{"formula": "OH-terminated α-cristobalite SiO2(101) bearing 4.9 single Si–OH groups per square nanometer", "case": "N atom (in C12H34N4Zr; bonded to H, 2 C and Zr; donating an H bond to O) of reacted Zr(NEtMe)4 (turned into C12H34N4Zr (with H2 from the slab, on O)), adsorbate coverage of 0.61 per nm²", "xc": "r²SCAN+rVV10", "remark": "other products may be lower", "r(N-H) [Å]": 1.05, "minimum N–C bond length [Å]": 1.47, "maximum N–C bond length [Å]": 1.48, "r(N-Zr) [Å]": 2.34, "donated H-bond length (H···O) [Å]": 1.70, "vertical offset Δz from the highest non-H atom of the pre-adsorption surface [Å]": 1.8}
{"formula": "β-Si3N4 (0001) facet functionalized with NH2 at 6.0/nm² and NH at 6.0/nm²", "case": "surface N atom (bonded to 2 H and N; 0.6 Å below the adsorbate-free surface's top heavy atom) beside reacted XeF2 (split into Xe (with no bond to the surface), F (with no bond to the surface) and F (on Si)), adsorbate coverage of 0.67 per nm²", "xc": "r²SCAN+rVV10", "remark": "other products may be lower", "r(N-H) [Å]": 1.02, "bond length d(N-N) [Å]": 1.45}